Calculated properties

Formula; Space group; System; Method; Remark; Result
A15 niobium stannide; Pm-3n, no. 223; +3% equibiaxial strain in (001); MACE-MPA-0 (machine-learned potential); -; "strain energy 27.17 meV atom⁻¹; mean biaxial stress (tension positive) 7.633 GPa"
Pd-Cu-Au compound Pd2Cu3Au3; P2/m, no. 10; -; GGA-PBEsol; -; V/N 14.5 Å3/atom
Cd3AsCl2Br; Pm; -; MACE-MPA-0 (machine-learned potential); without LO-TO splitting; top zone-centre optical mode 235 cm-1
C12H18P2O5; P1, no. 1; at 1.5 GPa; HSE06+D3(BJ); -; calculated energy gap 2.03 eV
AlAs3Ga3P; P3m1, no. 156; +1% equibiaxial strain in (10-10); GW (G₀W₀@PBEsol); -; calculated lowest direct band-gap energy E_dir 1.530 eV
Ni-Co compound Ni3Co; P63/mmc, no. 194; +1.2% equibiaxial strain in (0001); GGA-PBEsol; -; V/N 10.6 Å3/atom
WFe2Ni; P4/mmm; +1.6% biaxial strain in the (001) plane, other dimensions held; GGA-PBEsol; doubtful: the k-mesh, or the interpolation on it, may be too coarse; "magnetocrystalline anisotropy per atom (positive favours an easy axis over an easy plane) 0.112 meV atom⁻¹; E_MCA/V (easy axis positive) 1.519 MJ/m³"
2H-copper(I) aluminate; -; +1% equibiaxial strain in (10-10); r²SCAN; -; "strain energy 2.859 meV atom⁻¹; mean biaxial stress (tension positive) 4.859 GPa"